Simulation summary

trigonal NiZnIn2 (No. 164) by PET-OMat-S (machine-learned potential) => Voigt–Reuss–Hill shear modulus 18.90 GPa, E_Hill 51.48 GPa, elastic constant C11 90.05 GPa, elastic constant C12 45.15 GPa, elastic constant C13 40.80 GPa, elastic constant C33 130.3 GPa
Ag3In3Sn2 (Pmm2) by TPSS (remark: doubtful: it includes the strain energy of another functional's geometry) => formation energy per atom 0.06 eV atom⁻¹